First-principles data

marcasite-type RuAs2 | PBEsol | d_max from Ru to its first coordination shell: 2.469 Å